[HSE06] tetragonal Fe2TlS2(100) (I4/mmm), 3.6 Å thick film: computed band gap = 0.00 eV